monoclinic iron indium vanadium fluoride FeInVF6 (C2) by r²SCAN+U -> average Bader volume of Fe 10.1 Å³, average Bader volume of In 30.7 Å³, average Bader volume of V 7.9 Å³, average Bader volume of F 16.0 Å³